DFT results

[HISS] SrPb5Si2Cl4 [C2/m] (remark: doubtful: the cell and its end members may not have kept one structure): energy of mixing from Sr3SiCl2 and Pb3SiCl2 in the Immm structure = -89.90 meV/atom